With HSE06, we obtain for ordered GaAs$_{0.5}$Sb$_{0.5}$ (space group P$\bar{4}$m2) a theoretical smallest direct gap of 0.804 eV. As measured, GaAs0.5Sb0.5 (alloy, F-43m) has a band gap of 0.81 eV.